First-principles data

Task: estimate the r2SCAN+D3(BJ) result for the (10-10) surface of wurtzite AlN (P63mc) (13.5 Å film).
Answer: ionisation energy 5.86 eV
Experimentally, AlN (P63mc) has an ionisation energy of 9.5 eV (air-exposed epitaxial film, unchanged after sputter and anneal, synchrotron ARUPS).

Task: estimate the HSE result for a free-standing 2D crystal of antimony tritelluride.
Answer: ionisation energy 5.32 eV

Q: What does GGA-PBEsol give for a (001)-cut slab of silver(I) chloride (about 11 Å thick, with Na for the outermost Ag)?
A: The ionisation energy is 4.61 eV.

Task: estimate the GGA-PBEsol result for the H2Cd2O2BrCl (11-20) surface (P3m1, #156) (5.5 Å film).
Answer: ionisation energy 6.88 eV

Task: estimate the HSE06@PBE result for the ferroelectric LN (11-20) surface (R3c, #161) (10.3 Å film).
Answer: ionisation energy 8.16 eV

Q: What does r²SCAN give for the Li3PS2Se2 (100) surface (P-42_1m, #113) (6.2 Å film)?
A: The ionisation energy is 6.18 eV.

Task: estimate the r²SCAN result for the alpha-vanadia (010) surface (Pmmn, #59) (5.8 Å film).
Answer: ionisation energy 6.92 eV

Task: estimate the r²SCAN result for the In5P4As (100) surface (I-4m2, #119) (8.5 Å film).
Answer: ionisation energy 5.37 eV